wurtzite ZnO(10-10) fluorinated to 11.9 F/nm², surface Zn atom (bonded to 3 O and 2 F; 1.4 Å below the adsorbate-free surface's top heavy atom) beside intact adsorbed EtSH, 0.75 nm⁻² coverage | HSE06 ΔSCF on r²SCAN+rVV10 geometries (remark: its lab check passed, but had no case like this; the surface is metastable, as it has a lower form; a bond of the surface opens) | Zn 2p3/2 chemical shift referenced to the substrate's own Zn 2p3/2 line: 0.12 eV